Calculated properties

LDA predicts that the (11-20) surface of La2PdCuGe2 (space group P-6m2) (4.3 Å film) has a work function of 4.04 eV. HSE06 predicts that the Ti2Ni2Zn3(10-11) surface (space group R-3m) (10.7 Å thin film) has a work function of 3.32 eV. r2SCAN gives a Br_Se center in a sheet of Zr2VSe6 (1/24 substitution) a work function of 5.71 eV. r2SCAN gives the NbWB(001) surface (space group Cmcm) (6.3 Å thin film) a work function of 3.75 eV.